Crystal	Symmetry	Case	expt.	Theory	Remark	Electron affinity [eV]
rhombohedral BiInSe₃	#160	2D sheet, 1 layer	-	PBE+D3(BJ)	doubtful	4.55
(101̄0)-oriented beta-CuCl surface	-	6.6 Å film	-	LDA+U	-	4.28
(111)-oriented cubic Ag₂O surface	#224	10.9 Å film	-	HSEsol	-	4.34
(110)-oriented chalcopyrite CuGaSe₂ surface	-	7.9 Å film	CuGaSe2 (I-42d): electron affinity 4 eV	HSE06	-	3.71